Simulation summary

Calculations on substitutional Mo on Ru sites at the RuAl(110)/3C-SiC(111) interface (Si-terminated SiC) (lowest-energy site, one solute atom per 1.64 nm², 13:20 surface unit cell match, twist angle 16.1°, SiC strain 0.8% and -1.3%) with DFT-r2SCAN (remark: an idealized interface, with no sites tried inside the SiC; the host has moments that may be an artifact) yield an atomic volume of the Mo solute (Voronoi) of 14.8 Å3.